{"formula": "La2O3 (amorphous)", "case": "reaction La-O + H2 → La-H + H-O of one molecule with one La-O bond, single site chosen for a low-energy TS and product: bond length 2.39 Å, La under attack bound to 6 O, departing O bound to 3 La with angles of 105° and 106° to that bond", "xc": "r²SCAN+rVV10", "remark": "this method missed its lab check on reaction energies; a learned potential made the glass; other bonds change too; the search is unsure in glasses with a metal; the attacked bond doesn't fully break", "ΔG of reaction at 25 °C, 1 bar per gas [eV]": -0.33, "ΔG of reaction at 400 °C, 1 bar per gas [eV]": 0.16, "ΔG of reaction at 900 °C, 1 bar per gas [eV]": 0.81}
{"formula": "HfAl2O5 (amorphous)", "case": "reaction Hf-O + NH3 → Hf-NH2 + H-O of one molecule with one Hf-O bond, cleavage of one 1.95 Å bond chosen for a low-lying transition state, between an attacked Hf bonded to 6 O and a leaving O bonded to 1 Al and 1 Hf with a bond angle of 161°", "xc": "r²SCAN+rVV10", "remark": "this method missed its lab check on reaction energies; a learned potential made the glass; other bonds change too; the search is unsure in glasses with a metal; the attacked bond doesn't fully break; includes a lasting rearrangement of the glass", "ΔG of reaction at 25 °C, 1 bar per gas [eV]": 0.79, "ΔG of reaction at 400 °C, 1 bar per gas [eV]": 1.45, "ΔG of reaction at 900 °C, 1 bar per gas [eV]": 2.30}
{"formula": "amorphous Si4O5N2", "case": "reaction Si-N + HBr → Si-Br + H-N of one molecule with one Si-N bond, at one 1.73 Å bond picked as typical, with the attacked Si bonded to 3 O and 1 N, and the leaving N to 3 Si at angles of 111° and 117° to the bond", "xc": "r²SCAN+rVV10", "remark": "this method missed its lab check on reaction energies; a learned potential made the glass; the attacked bond doesn't fully break", "ΔG of reaction at 25 °C, 1 bar per gas [eV]": 2.45, "ΔG of reaction at 400 °C, 1 bar per gas [eV]": 3.06, "ΔG of reaction at 900 °C, 1 bar per gas [eV]": 3.84}
{"formula": "amorphous LaAlO3", "case": "reaction La-O + HBr → La-Br + H-O of one molecule with one La-O bond, at one 2.36 Å bond picked as typical, with the attacked La bonded to 8 O, and the leaving O to 4 La at angles of 106°, 106° and 112° to the bond", "xc": "r²SCAN+rVV10", "remark": "this method missed its lab check on reaction energies; a learned potential made the glass; other bonds change too; the search is unsure in glasses with a metal; the molecule falls apart with no barrier; the attacked bond doesn't fully break; includes a lasting rearrangement of the glass", "ΔG of reaction at 25 °C, 1 bar per gas [eV]": 1.44, "ΔG of reaction at 400 °C, 1 bar per gas [eV]": 2.05, "ΔG of reaction at 900 °C, 1 bar per gas [eV]": 2.84}
{"formula": "a-Si:H with C_H = 10 at.% (simulation cell: H12Si108)", "case": "reaction Si-H + NH3 → Si-NH2 + H2 of one molecule with one Si-H bond, at one representative 1.5 Å bond, attacked Si with bond lengths Si–H 1.50 Å and Si–Si 2.35, 2.36 and 2.36 Å, leaving H bonded to 1 Si", "xc": "r²SCAN+rVV10", "remark": "this method missed its lab check on reaction energies; a learned potential made the glass; some cells of the glass have a lower form", "ΔG of reaction with the byproduct outgassed at 25 °C, 1 bar per gas [eV]": 0.00, "ΔG of reaction with the byproduct outgassed at 400 °C, 1 bar per gas [eV]": 0.11, "ΔG of reaction with the byproduct outgassed at 900 °C, 1 bar per gas [eV]": 0.20}
{"formula": "InGaZnO4 (amorphous)", "case": "reaction In-O + NH3 → In-NH2 + H-O of one molecule with one In-O bond, for one 2.14 Å In–O linkage taken as typical, its attacked In having 6 bonds to O and its outgoing O having 1 to Ga and 2 to In, at 120° and 131° to the linkage", "xc": "r²SCAN+rVV10", "remark": "this method missed its lab check on reaction energies; a learned potential made the glass; other bonds change too; the search is unsure in glasses with a metal", "ΔG of reaction at 25 °C, 1 bar per gas [eV]": 1.96, "ΔG of reaction at 400 °C, 1 bar per gas [eV]": 2.65, "ΔG of reaction at 900 °C, 1 bar per gas [eV]": 3.52}
{"formula": "amorphous Ta3N5", "case": "reaction Ta-N + NH3 → Ta-NH2 + H-N of one molecule with one Ta-N bond, at one 2.2 Å bond picked for a low transition state and for a low product, with the attacked Ta bonded to 6 N, and the leaving N to 3 Ta at angles of 94° and 172° to the bond", "xc": "r²SCAN+rVV10", "remark": "this method missed its lab check on reaction energies; a learned potential made the glass; other bonds change too; the search is unsure in glasses with a metal; the attacked bond doesn't fully break", "ΔG of reaction at 25 °C, 1 bar per gas [eV]": -0.06, "ΔG of reaction at 400 °C, 1 bar per gas [eV]": 0.62, "ΔG of reaction at 900 °C, 1 bar per gas [eV]": 1.49}
{"formula": "amorphous Sc2O3", "case": "reaction Sc-O + HF → Sc-F + H-O of one molecule with one Sc-O bond, at one 2.04 Å bond picked as typical, with the attacked Sc bonded to 5 O, and the leaving O to 4 Sc at angles of 88°, 89° and 134° to the bond", "xc": "r²SCAN+rVV10", "remark": "this method missed its lab check on reaction energies; a learned potential made the glass; other bonds change too; the search is unsure in glasses with a metal; the molecule falls apart with no barrier; the attacked bond doesn't fully break", "ΔG of reaction at 25 °C, 1 bar per gas [eV]": -0.27, "ΔG of reaction at 400 °C, 1 bar per gas [eV]": 0.33, "ΔG of reaction at 900 °C, 1 bar per gas [eV]": 1.11}